[r2SCAN+rVV10] K2Hg2CdTe4 (space group C2/m): zz component of the Hg electric-field-gradient tensor in its principal axis system = 16.4 ×10²¹ V/m², EFG asymmetry parameter η at the Hg site = 0.85
[r2SCAN+rVV10] copper mercury protactinium telluride CuHgPaTe3 (space group P21/m, no. 11): zz component of the Hg electric-field-gradient tensor in its principal axis system = -2.06 ×10²¹ V/m², EFG asymmetry parameter η at the Hg site = 0.98
[r2SCAN] francium mercury fluoride FrHgF4 (space group C2/c, no. 15): zz component of the Hg electric-field-gradient tensor in its principal axis system = 15.4 ×10²¹ V/m², EFG asymmetry parameter η at the Hg site = 0.58, modulus of the mercury nuclear quadrupole coupling e²Qq/h = 144 MHz, frequency of the uppermost Hg NQR line = 76.2 MHz
[r2SCAN] intermetallic Mg2NiAu4 (space group I4/mmm, no. 139): zz component of the Ni electric-field-gradient tensor in its principal axis system = 0.01 ×10²¹ V/m², zz component of the Au electric-field-gradient tensor in its principal axis system = 23.6 ×10²¹ V/m²
[r2SCAN+rVV10] intermetallic Ba2Pd2Ga (space group R-3m, no. 166): zz component of the Ba electric-field-gradient tensor in its principal axis system = -3.83 ×10²¹ V/m², EFG asymmetry parameter η at the Ba site = 0.00, modulus of the barium nuclear quadrupole coupling e²Qq/h = 21.8 MHz, frequency of the uppermost Ba NQR line = 10.9 MHz, zz component of the Pd electric-field-gradient tensor in its principal axis system = 7.46 ×10²¹ V/m², EFG asymmetry parameter η at the Pd site = 0.00
[r2SCAN] intermetallic Sr6PdCu (space group R-3, no. 148): zz component of the Sr electric-field-gradient tensor in its principal axis system = -5.45 ×10²¹ V/m², EFG asymmetry parameter η at the Sr site = 0.31, modulus of the strontium nuclear quadrupole coupling e²Qq/h = 40.2 MHz, frequency of the uppermost Sr NQR line = 6.65 MHz, zz component of the Pd electric-field-gradient tensor in its principal axis system = 1.35 ×10²¹ V/m², EFG asymmetry parameter η at the Pd site = 0.00
[r2SCAN] barium ruthenium iridium germanide BaRuIrGe2 (space group I-4m2, no. 119): zz component of the Ru electric-field-gradient tensor in its principal axis system = 3.16 ×10²¹ V/m²
[r2SCAN] intermetallic La2RuIrIn4 (space group Amm2, no. 38): zz component of the Ir electric-field-gradient tensor in its principal axis system = 38.6 ×10²¹ V/m², EFG asymmetry parameter η at the Ir site = 0.10
[r2SCAN] intermetallic PtCuAl3 (space group P21/m, no. 11): zz component of the Pt electric-field-gradient tensor in its principal axis system = 5.72 ×10²¹ V/m², EFG asymmetry parameter η at the Pt site = 0.51
[r2SCAN] Nb2IrSi2 (space group C2/m): zz component of the Ir electric-field-gradient tensor in its principal axis system = 11.5 ×10²¹ V/m², EFG asymmetry parameter η at the Ir site = 0.71, modulus of the iridium nuclear quadrupole coupling e²Qq/h = 227 MHz, frequency of the uppermost Ir NQR line = 122 MHz
[r2SCAN] intermetallic SrRu2IrGa4 (space group R-3m, no. 166): zz component of the Ir electric-field-gradient tensor in its principal axis system = -5.01 ×10²¹ V/m², EFG asymmetry parameter η at the Ir site = 0.00, modulus of the iridium nuclear quadrupole coupling e²Qq/h = 98.8 MHz, frequency of the uppermost Ir NQR line = 49.4 MHz
[r2SCAN] intermetallic La2AuIn3 (space group Pmm2, no. 25): zz component of the Au electric-field-gradient tensor in its principal axis system = 40.3 ×10²¹ V/m², EFG asymmetry parameter η at the Au site = 0.13, modulus of the gold nuclear quadrupole coupling e²Qq/h = 533 MHz, frequency of the uppermost Au NQR line = 267 MHz
[r2SCAN] intermetallic Cu2Au2Sn (space group P4/mbm, no. 127): zz component of the Au electric-field-gradient tensor in its principal axis system = 10.2 ×10²¹ V/m², EFG asymmetry parameter η at the Au site = 0.81
[r2SCAN+rVV10] ZnAu2SiTe4 (space group I-42m, no. 121): zz component of the Si electric-field-gradient tensor in its principal axis system = 0.51 ×10²¹ V/m²
[r2SCAN] intermetallic NiPd6In (space group P4/mmm, no. 123): zz component of the Ni electric-field-gradient tensor in its principal axis system = 1.28 ×10²¹ V/m², EFG asymmetry parameter η at the Ni site = 0.23, modulus of the nickel nuclear quadrupole coupling e²Qq/h = 5.00 MHz, frequency of the uppermost Ni NQR line = 2.52 MHz, zz component of the In electric-field-gradient tensor in its principal axis system = 1.15 ×10²¹ V/m², EFG asymmetry parameter η at the In site = 0.42
[r2SCAN+rVV10] Na2HgSe2 (space group I4/mmm): zz component of the Hg electric-field-gradient tensor in its principal axis system = -72.3 ×10²¹ V/m², EFG asymmetry parameter η at the Hg site = 0.00